Compound  System  Theory  Bader charge of the reacting Ga atom at the transition state [e]  Bader charge of the reacting N atom at the transition state [e]  Bader charge of the reacting B atom at the transition state [e]  Bader charge of the reacting C atom at the transition state [e]
clean (10-10)-oriented GaN surface  reaction B(C2H5)3(g) → B(C2H5)2* + C2H5* (dissociative adsorption; B(C2H5)2 goes to the N atom and C2H5 to the Ga atom) at two top atoms that face each other across a trough (bare Ga and bare N), 1.32 nm² simulation cell  r2SCAN+rVV10  1.63  -1.77  1.98  -0.55